Calculated properties

According to HSE06@PBE, HfSnO<sub>4</sub>(010) surface in Cmmm (13.6 Å film) has an electron affinity (EA) of 5.06 eV.

At the HSE06@PBE level, 2H-ZnS(10-10) surface (9.8 Å film) shows an electron affinity (EA) of 3.26 eV. Experimentally, ZnS (zincblende, F-43m) has an electron affinity of 3.9 eV.

According to DFT-HSE06, Hg<sub>2</sub>MgSTe<sub>2</sub>(100) surface in Imm2 (4.5 Å film) has an electron affinity (EA) of 3.88 eV.

At the DFT-PBEsol level, SnSiO<sub>4</sub>(100) surface in I-4 (8.0 Å film) shows an electron affinity (EA) of 5.41 eV.

At the r2SCAN+D3(BJ) level, layered hexagonal AlN(11-20) surface in P6<sub>3</sub>/mmc (8.3 Å film) shows an electron affinity (EA) of 2.29 eV. When AlN (phase not stated) is measured, the electron affinity is 1.9 eV (clean surface, approximate).

At the DFT-PBEsol level, the (100) surface of ZrTiO4 in Pmn21 (3.9 Å film) shows an electron affinity (EA) of 3.36 eV.

At the DFT-r2SCAN level, Ge<sub>2</sub>Sn(11-20) surface in P-3m1 (4.3 Å film, hydrogen-capped) shows an electron affinity (EA) of 3.35 eV.

At the PBE+D3(BJ) level, a nanosheet of Sn<sub>2</sub>GeSe<sub>6</sub> in C2/m (2 layers) shows an electron affinity (EA) of 5.50 eV.

At the DFT-PBE level, monoclinic Ga<sub>2</sub>S<sub>3</sub>(010) surface in Cc (9.6 Å film) shows an electron affinity (EA) of 3.90 eV.

At the DFT-PBEsol level, rutile GeO<sub>2</sub>(101) surface in P4<sub>2</sub>/mnm (9.7 Å film) shows an electron affinity (EA) of 5.57 eV.

According to MS2, a nanosheet of Ge<sub>4</sub>Se<sub>3</sub>S has an electron affinity (EA) of 3.38 eV.

At the DFT (LDA) level, a nanosheet of ScBi<sub>3</sub>S<sub>2</sub>Se<sub>2</sub>Te<sub>2</sub> (remark: doubtful) shows an electron affinity (EA) of 5.10 eV.

At the HSE06@PBE level, w-BN(11-20) surface (8.9 Å film) shows an electron affinity (EA) of 2.23 eV. In experiments on BN (cubic, F-43m), the electron affinity is -0.3 eV.

According to PBE+D3(BJ), a nanosheet of BiTeCl in P6<sub>3</sub>mc (2 layers) (remark: doubtful) has an electron affinity (EA) of 5.78 eV.

At the DFT-PBE level, a (0001) slab of SiO<sub>2</sub> (about 7 Å thick) shows an electron affinity (EA) of 4.87 eV.

At the PBE+D3 level, MgZn<sub>3</sub>O<sub>4</sub>(11-20) surface in R-3m (7.6 Å film) shows an electron affinity (EA) of 4.75 eV.

At the r2SCAN+rVV10 level, PbSbO<sub>2</sub>Cl(100) surface in Cmcm (11.4 Å film) shows an electron affinity (EA) of 4.20 eV.

At the DFT (LDA) level, the (010) surface of Ga3AlN2P2 in Cm (7.0 Å film) shows an electron affinity (EA) of 4.03 eV.

At the PBEsol+D3(BJ) level, CdZn<sub>2</sub>S<sub>3</sub>(100) surface in I-4m2 (5.9 Å film) shows an electron affinity (EA) of 3.97 eV.

At the DFT-PBE level, a (0001) slab of In<sub>2</sub>O<sub>3</sub> (about 10 Å thick, with Ga for the outermost In) shows an electron affinity (EA) of 5.35 eV.

According to AM05, the (100) surface of In5N4As in Imm2 (3.7 Å film) has an electron affinity (EA) of 3.71 eV.

At the DFT-r2SCAN level, Nb<sub>4</sub>As<sub>3</sub>P(010) surface in Cm (3.4 Å film) shows an electron affinity (EA) of 4.78 eV.

At the HSE06@PBE level, a sheet of SnO in Pmn21 (2 layers) shows an electron affinity (EA) of 2.91 eV. Experimentally, SnO (P4/nmm) has an electron affinity of 3.8 eV (printed film about 4 nm thick, UPS).

At the DFT (LDA) level, GaAlAsSb(11-20) surface in P3m1 (8.4 Å film) shows an electron affinity (EA) of 4.16 eV.

According to HSE06@PBE, a nanosheet of BiSbSe<sub>2</sub>Te in R3m (3 layers) has an electron affinity (EA) of 4.60 eV.

At the DFT-r2SCAN level, B3 AlP(110) surface (7.7 Å film) shows an electron affinity (EA) of 4.35 eV.

According to DFT-PBE, Zn<sub>6</sub>SSe<sub>5</sub>(010) surface in Cm (18.1 Å film) has an electron affinity (EA) of 4.16 eV.

At the DFT-PBEsol level, SnGeO<sub>4</sub>(100) surface in Cmmm (6.5 Å film) shows an electron affinity (EA) of 7.02 eV.

According to DFT-PBEsol, a (10-10) slab of Al<sub>5</sub>GaN<sub>6</sub> (about 9 Å thick ({11-20} on the underlying hexagonal axes), with In for the outermost Al) has an electron affinity (EA) of 4.01 eV.

At the DFT-PBE level, the (11-20) surface of InAlNSb in R3m (3.8 Å film) shows an electron affinity (EA) of 3.56 eV.

According to DFT-r2SCAN, a (010) slab of AuSe (about 8 Å thick, with Ag for the outermost Au) has an electron affinity (EA) of 4.28 eV.

At the DFT (LDA) level, Hg<sub>2</sub>ZnSeTe<sub>2</sub>(100) surface in Imm2 (8.8 Å film) shows an electron affinity (EA) of 4.42 eV.